Simulation summary

amorphous Ti84Te16 oxide; r2SCAN+rVV10 (remark: a learned potential made the glass; this method failed its lab check; its conductivities tend to be low); vibrational thermal conductivity at 100 K in the Allen–Feldman model: 0.460 W/(m·K); vibrational thermal conductivity at 150 K in the Allen–Feldman model: 0.671 W/(m·K); vibrational thermal conductivity at 200 K in the Allen–Feldman model: 0.826 W/(m·K); vibrational thermal conductivity at 250 K in the Allen–Feldman model: 0.937 W/(m·K); vibrational thermal conductivity at 400 K in the Allen–Feldman model: 1.12 W/(m·K); vibrational thermal conductivity at 500 K in the Allen–Feldman model: 1.18 W/(m·K)
amorphous P11Se89; r2SCAN+rVV10 (remark: a learned potential made the glass; this method failed its lab check; its conductivities tend to be low); vibrational thermal conductivity at 100 K in the Allen–Feldman model: 0.126 W/(m·K); vibrational thermal conductivity at 150 K in the Allen–Feldman model: 0.132 W/(m·K); vibrational thermal conductivity at 200 K in the Allen–Feldman model: 0.134 W/(m·K); vibrational thermal conductivity at 250 K in the Allen–Feldman model: 0.135 W/(m·K); vibrational thermal conductivity at 400 K in the Allen–Feldman model: 0.137 W/(m·K); vibrational thermal conductivity at 500 K in the Allen–Feldman model: 0.137 W/(m·K)
Se₀.₆₁Ge₀.₃₉ glass; r2SCAN+rVV10 (remark: a learned potential made the glass; this method failed its lab check; its conductivities tend to be low); vibrational thermal conductivity at 600 K in the Allen–Feldman model: 0.179 W/(m·K)
amorphous Al32La31Si25Zr12 oxide; r2SCAN+rVV10 (remark: a learned potential made the glass; this method failed its lab check; its conductivities tend to be low); vibrational thermal conductivity at 600 K in the Allen–Feldman model: 0.897 W/(m·K)
silicon aluminum oxynitride glass (Si₀.₆₆Al₀.₃₄O₀.₄₈₃N₀.₈₉₈); r2SCAN+rVV10 (remark: a learned potential made the glass; this method failed its lab check; its conductivities tend to be low); vibrational thermal conductivity at 100 K in the Allen–Feldman model: 0.500 W/(m·K); vibrational thermal conductivity at 150 K in the Allen–Feldman model: 0.803 W/(m·K); vibrational thermal conductivity at 200 K in the Allen–Feldman model: 1.04 W/(m·K); vibrational thermal conductivity at 250 K in the Allen–Feldman model: 1.21 W/(m·K); vibrational thermal conductivity at 400 K in the Allen–Feldman model: 1.52 W/(m·K); vibrational thermal conductivity at 500 K in the Allen–Feldman model: 1.62 W/(m·K)
amorphous Si59Sr33Ca8 oxynitride with 49% N; r2SCAN+rVV10 (remark: a learned potential made the glass; this method failed its lab check; its conductivities tend to be low); vibrational thermal conductivity at 600 K in the Allen–Feldman model: 0.796 W/(m·K)
silicon-carbon-nitrogen glass (66 at.% Si, 8 at.% C and 26 at.% N, 2.588 g/cc); r2SCAN+rVV10 (remark: a learned potential made the glass; this method failed its lab check; its conductivities tend to be low); vibrational thermal conductivity at 600 K in the Allen–Feldman model: 1.01 W/(m·K)
amorphous Ge49In20Se31; r2SCAN+rVV10 (remark: a learned potential made the glass; this method failed its lab check; its conductivities tend to be low); vibrational thermal conductivity at 100 K in the Allen–Feldman model: 0.211 W/(m·K); vibrational thermal conductivity at 150 K in the Allen–Feldman model: 0.230 W/(m·K); vibrational thermal conductivity at 200 K in the Allen–Feldman model: 0.238 W/(m·K); vibrational thermal conductivity at 250 K in the Allen–Feldman model: 0.242 W/(m·K); vibrational thermal conductivity at 400 K in the Allen–Feldman model: 0.246 W/(m·K); vibrational thermal conductivity at 500 K in the Allen–Feldman model: 0.247 W/(m·K)
germanium-selenium glass (25 at.% Ge and 75 at.% Se); r2SCAN+rVV10 (remark: a learned potential made the glass; this method failed its lab check; its conductivities tend to be low); vibrational thermal conductivity at 100 K in the Allen–Feldman model: 0.126 W/(m·K); vibrational thermal conductivity at 150 K in the Allen–Feldman model: 0.135 W/(m·K); vibrational thermal conductivity at 200 K in the Allen–Feldman model: 0.139 W/(m·K); vibrational thermal conductivity at 250 K in the Allen–Feldman model: 0.142 W/(m·K); vibrational thermal conductivity at 400 K in the Allen–Feldman model: 0.144 W/(m·K); vibrational thermal conductivity at 500 K in the Allen–Feldman model: 0.145 W/(m·K)
Ti₀.₆₂Bi₀.₃₈O₁.₈₁ glass; r2SCAN+rVV10 (remark: a learned potential made the glass; this method failed its lab check; its conductivities tend to be low); vibrational thermal conductivity at 100 K in the Allen–Feldman model: 0.369 W/(m·K); vibrational thermal conductivity at 150 K in the Allen–Feldman model: 0.534 W/(m·K); vibrational thermal conductivity at 200 K in the Allen–Feldman model: 0.657 W/(m·K); vibrational thermal conductivity at 250 K in the Allen–Feldman model: 0.745 W/(m·K); vibrational thermal conductivity at 400 K in the Allen–Feldman model: 0.888 W/(m·K); vibrational thermal conductivity at 500 K in the Allen–Feldman model: 0.933 W/(m·K)
amorphous As34Ag21Se23S22; r2SCAN+rVV10 (remark: a learned potential made the glass; this method failed its lab check; its conductivities tend to be low); vibrational thermal conductivity at 100 K in the Allen–Feldman model: 0.176 W/(m·K); vibrational thermal conductivity at 150 K in the Allen–Feldman model: 0.188 W/(m·K); vibrational thermal conductivity at 200 K in the Allen–Feldman model: 0.194 W/(m·K); vibrational thermal conductivity at 250 K in the Allen–Feldman model: 0.196 W/(m·K); vibrational thermal conductivity at 400 K in the Allen–Feldman model: 0.199 W/(m·K); vibrational thermal conductivity at 500 K in the Allen–Feldman model: 0.200 W/(m·K)
S₀.₅Te₀.₃₃Ge₀.₁₇ glass; r2SCAN+rVV10 (remark: a learned potential made the glass; this method failed its lab check; its conductivities tend to be low); vibrational thermal conductivity at 100 K in the Allen–Feldman model: 0.125 W/(m·K); vibrational thermal conductivity at 150 K in the Allen–Feldman model: 0.134 W/(m·K); vibrational thermal conductivity at 200 K in the Allen–Feldman model: 0.138 W/(m·K); vibrational thermal conductivity at 250 K in the Allen–Feldman model: 0.141 W/(m·K); vibrational thermal conductivity at 400 K in the Allen–Feldman model: 0.144 W/(m·K); vibrational thermal conductivity at 500 K in the Allen–Feldman model: 0.144 W/(m·K)
aluminum barium magnesium silicon oxynitride glass (Al₀.₄₆Ba₀.₂Mg₀.₁₉Si₀.₁₅O₁.₀₇₃N₀.₂₀₄); r2SCAN+rVV10 (remark: a learned potential made the glass; this method failed its lab check; its conductivities tend to be low); vibrational thermal conductivity at 600 K in the Allen–Feldman model: 0.975 W/(m·K)
hafnium zirconium aluminum silicon oxynitride glass (Hf₀.₆₈Zr₀.₁₇Al₀.₁Si₀.₀₅O₀.₇₈N₀.₇₈); r2SCAN+rVV10 (remark: a learned potential made the glass; this method failed its lab check; its conductivities tend to be low); vibrational thermal conductivity at 100 K in the Allen–Feldman model: 0.386 W/(m·K); vibrational thermal conductivity at 150 K in the Allen–Feldman model: 0.531 W/(m·K); vibrational thermal conductivity at 200 K in the Allen–Feldman model: 0.646 W/(m·K); vibrational thermal conductivity at 250 K in the Allen–Feldman model: 0.732 W/(m·K); vibrational thermal conductivity at 400 K in the Allen–Feldman model: 0.876 W/(m·K); vibrational thermal conductivity at 500 K in the Allen–Feldman model: 0.922 W/(m·K)
Ga₀.₇₉Si₀.₂₁Ox glass; r2SCAN+rVV10 (remark: a learned potential made the glass; this method failed its lab check; its conductivities tend to be low); vibrational thermal conductivity at 100 K in the Allen–Feldman model: 0.430 W/(m·K); vibrational thermal conductivity at 150 K in the Allen–Feldman model: 0.569 W/(m·K); vibrational thermal conductivity at 200 K in the Allen–Feldman model: 0.658 W/(m·K); vibrational thermal conductivity at 250 K in the Allen–Feldman model: 0.720 W/(m·K); vibrational thermal conductivity at 400 K in the Allen–Feldman model: 0.819 W/(m·K); vibrational thermal conductivity at 500 K in the Allen–Feldman model: 0.850 W/(m·K)
amorphous Ti51Al49 oxide; r2SCAN+rVV10 (remark: a learned potential made the glass; this method failed its lab check; its conductivities tend to be low); vibrational thermal conductivity at 600 K in the Allen–Feldman model: 1.65 W/(m·K)
Ge₀.₄₈Se₀.₂₇In₀.₁₃Te₀.₁₂ glass; r2SCAN+rVV10 (remark: a learned potential made the glass; this method failed its lab check; its conductivities tend to be low); vibrational thermal conductivity at 100 K in the Allen–Feldman model: 0.185 W/(m·K); vibrational thermal conductivity at 150 K in the Allen–Feldman model: 0.199 W/(m·K); vibrational thermal conductivity at 200 K in the Allen–Feldman model: 0.204 W/(m·K); vibrational thermal conductivity at 250 K in the Allen–Feldman model: 0.207 W/(m·K); vibrational thermal conductivity at 400 K in the Allen–Feldman model: 0.210 W/(m·K); vibrational thermal conductivity at 500 K in the Allen–Feldman model: 0.211 W/(m·K)
Si₀.₈₂Ge₀.₁Ca₀.₀₈Ox glass; r2SCAN+rVV10 (remark: a learned potential made the glass; the cells have voids; this method failed its lab check; its conductivities tend to be low); vibrational thermal conductivity at 600 K in the Allen–Feldman model: 1.02 W/(m·K)
SiC₉ glass (3.235 g/cc); r2SCAN+rVV10 (remark: a learned potential made the glass; this method failed its lab check; its conductivities tend to be low); vibrational thermal conductivity at 100 K in the Allen–Feldman model: 0.408 W/(m·K); vibrational thermal conductivity at 150 K in the Allen–Feldman model: 0.770 W/(m·K); vibrational thermal conductivity at 200 K in the Allen–Feldman model: 1.14 W/(m·K); vibrational thermal conductivity at 250 K in the Allen–Feldman model: 1.47 W/(m·K); vibrational thermal conductivity at 400 K in the Allen–Feldman model: 2.20 W/(m·K); vibrational thermal conductivity at 500 K in the Allen–Feldman model: 2.49 W/(m·K)
Hf₀.₅₂Ti₀.₂₆Zr₀.₂₂Ox glass; r2SCAN+rVV10 (remark: a learned potential made the glass; this method failed its lab check; its conductivities tend to be low); vibrational thermal conductivity at 600 K in the Allen–Feldman model: 1.08 W/(m·K)
Zn₀.₅₆Ge₀.₃Sn₀.₁₄O₁.₄₄ glass; r2SCAN+rVV10 (remark: a learned potential made the glass; this method failed its lab check; its conductivities tend to be low); vibrational thermal conductivity at 100 K in the Allen–Feldman model: 0.444 W/(m·K); vibrational thermal conductivity at 150 K in the Allen–Feldman model: 0.571 W/(m·K); vibrational thermal conductivity at 200 K in the Allen–Feldman model: 0.652 W/(m·K); vibrational thermal conductivity at 250 K in the Allen–Feldman model: 0.707 W/(m·K); vibrational thermal conductivity at 400 K in the Allen–Feldman model: 0.793 W/(m·K); vibrational thermal conductivity at 500 K in the Allen–Feldman model: 0.819 W/(m·K)
amorphous As38Ge29Se33; r2SCAN+rVV10 (remark: a learned potential made the glass; this method failed its lab check; its conductivities tend to be low); vibrational thermal conductivity at 600 K in the Allen–Feldman model: 0.193 W/(m·K)
amorphous Bi58W18Nb12Ta12 oxide; r2SCAN+rVV10 (remark: a learned potential made the glass; this method failed its lab check; its conductivities tend to be low); vibrational thermal conductivity at 100 K in the Allen–Feldman model: 0.276 W/(m·K); vibrational thermal conductivity at 150 K in the Allen–Feldman model: 0.362 W/(m·K); vibrational thermal conductivity at 200 K in the Allen–Feldman model: 0.425 W/(m·K); vibrational thermal conductivity at 250 K in the Allen–Feldman model: 0.471 W/(m·K); vibrational thermal conductivity at 400 K in the Allen–Feldman model: 0.547 W/(m·K); vibrational thermal conductivity at 500 K in the Allen–Feldman model: 0.571 W/(m·K)
B₀.₇₃N₀.₂₇ glass (2.450 g/cc); r2SCAN+rVV10 (remark: a learned potential made the glass; this method failed its lab check; its conductivities tend to be low); vibrational thermal conductivity at 600 K in the Allen–Feldman model: 2.43 W/(m·K)
amorphous Hf80Mg12Sr8 oxynitride with 6% N; r2SCAN+rVV10 (remark: a learned potential made the glass; this method failed its lab check; its conductivities tend to be low); vibrational thermal conductivity at 100 K in the Allen–Feldman model: 0.401 W/(m·K); vibrational thermal conductivity at 150 K in the Allen–Feldman model: 0.549 W/(m·K); vibrational thermal conductivity at 200 K in the Allen–Feldman model: 0.663 W/(m·K); vibrational thermal conductivity at 250 K in the Allen–Feldman model: 0.745 W/(m·K); vibrational thermal conductivity at 400 K in the Allen–Feldman model: 0.878 W/(m·K); vibrational thermal conductivity at 500 K in the Allen–Feldman model: 0.918 W/(m·K)
B₄H glass (1.748 g/cc); r2SCAN+rVV10 (remark: a learned potential made the glass; the alloy has partly unmixed; this method failed its lab check; its conductivities tend to be low); vibrational thermal conductivity at 100 K in the Allen–Feldman model: 0.313 W/(m·K); vibrational thermal conductivity at 150 K in the Allen–Feldman model: 0.483 W/(m·K); vibrational thermal conductivity at 200 K in the Allen–Feldman model: 0.630 W/(m·K); vibrational thermal conductivity at 250 K in the Allen–Feldman model: 0.750 W/(m·K); vibrational thermal conductivity at 400 K in the Allen–Feldman model: 0.977 W/(m·K); vibrational thermal conductivity at 500 K in the Allen–Feldman model: 1.06 W/(m·K)
Se₀.₆₁Sb₀.₁₇As₀.₁₁S₀.₁₁ glass; r2SCAN+rVV10 (remark: a learned potential made the glass; this method failed its lab check; its conductivities tend to be low); vibrational thermal conductivity at 600 K in the Allen–Feldman model: 0.151 W/(m·K)
La₀.₆₂Si₀.₂₃Hf₀.₀₉Al₀.₀₆O₁.₆₆ glass; r2SCAN+rVV10 (remark: a learned potential made the glass; this method failed its lab check; its conductivities tend to be low); vibrational thermal conductivity at 600 K in the Allen–Feldman model: 0.754 W/(m·K)
Hf₀.₈₄Al₀.₁₆Ox glass; r2SCAN+rVV10 (remark: a learned potential made the glass; this method failed its lab check; its conductivities tend to be low); vibrational thermal conductivity at 100 K in the Allen–Feldman model: 0.399 W/(m·K); vibrational thermal conductivity at 150 K in the Allen–Feldman model: 0.562 W/(m·K); vibrational thermal conductivity at 200 K in the Allen–Feldman model: 0.692 W/(m·K); vibrational thermal conductivity at 250 K in the Allen–Feldman model: 0.789 W/(m·K); vibrational thermal conductivity at 400 K in the Allen–Feldman model: 0.949 W/(m·K); vibrational thermal conductivity at 500 K in the Allen–Feldman model: 1.00 W/(m·K)
SnGeOx glass (Sn:Ge = 77:23); r2SCAN+rVV10 (remark: a learned potential made the glass; this method failed its lab check; its conductivities tend to be low); vibrational thermal conductivity at 600 K in the Allen–Feldman model: 0.861 W/(m·K)
amorphous Si52La25Mg23 oxide; r2SCAN+rVV10 (remark: a learned potential made the glass; this method failed its lab check; its conductivities tend to be low); vibrational thermal conductivity at 600 K in the Allen–Feldman model: 0.865 W/(m·K)
Se₀.₆Ge₀.₂₅Ga₀.₁₅ glass; r2SCAN+rVV10 (remark: a learned potential made the glass; this method failed its lab check; its conductivities tend to be low); vibrational thermal conductivity at 100 K in the Allen–Feldman model: 0.165 W/(m·K); vibrational thermal conductivity at 150 K in the Allen–Feldman model: 0.179 W/(m·K); vibrational thermal conductivity at 200 K in the Allen–Feldman model: 0.186 W/(m·K); vibrational thermal conductivity at 250 K in the Allen–Feldman model: 0.189 W/(m·K); vibrational thermal conductivity at 400 K in the Allen–Feldman model: 0.193 W/(m·K); vibrational thermal conductivity at 500 K in the Allen–Feldman model: 0.194 W/(m·K)